Simulation summary

r2SCAN gives Ti3Ni2IrAl3 (space group P-62m) a states at Fermi level with spin-orbit coupling of 0.41 per eV per atom and a cohesive energy with spin-orbit coupling of 5.11 eV/atom. r2SCAN gives Na2PdPb (space group C2/m) a states at Fermi level with spin-orbit coupling of 0.44 per eV per atom. r2SCAN gives LaRh2GeSb (space group P4/nmm) a states at Fermi level with spin-orbit coupling of 0.55 per eV per atom. r2SCAN predicts that Ca2Au3Zn4Al (space group P-4m2) has a states at Fermi level with spin-orbit coupling of 0.44 per eV per atom.